Calculated properties

| crystal | symmetry | system | method | remark | specific surface energy [J m-2] |
|---|---|---|---|---|---|
| MgBe₂P₂ | P3̄m1 | (112̄0) facet, 5.4 Å film | HSE06 | - | 1.02 |
| Sc3SnO | P4/mbm | (101) surface, 12.7 Å film | HSE06 | doubtful: it includes the strain energy of another functional's geometry | 1.15 |
| Cr₂InCl₆ | P3̄1m | (112̄0) facet, 12.4 Å film | SevenNet-0 (machine-learned potential) | - | 0.17 |
| In₂GaPSb₂ | P3m1 | (112̄0) facet, 6.5 Å film | WC | doubtful: it includes the strain energy of another functional's geometry | 0.54 |
| HfZr3N2 | Amm2 | (010) surface, 15.2 Å film | r2SCAN+SOC | doubtful: it includes the strain energy of another functional's geometry | 2.23 |
| FeIr₂Rh | I4/mmm | (100) facet, 3.8 Å film | r2SCAN+rVV10 | - | 3.22 |
| Y2NiZn | Fm-3m | (110) surface, 9.7 Å film | r2SCAN | - | 1.08 |
| Sr3Ir2Ga4 | C2/m | (010) surface, 8.9 Å film | vdW-DF | doubtful: it includes the strain energy of another functional's geometry | 0.87 |
| In₅GaAs₂Sb₄ | C2 | (100) facet, 13.4 Å film | PBEsol | - | 0.45 |
| Zr₂WVC₄ | R3m | (112̄0) facet, 4.7 Å film | r2SCAN+SOC | doubtful: it includes the strain energy of another functional's geometry | 3.06 |
| Sc₄FeTe | C2/c | (001) facet, 5.1 Å film | r2SCAN+rVV10 | doubtful: it includes the strain energy of another functional's geometry | 1.29 |
| CrIr₂Rh | I4̄m2 | (100) facet, 5.6 Å film | PBEsol | - | 3.22 |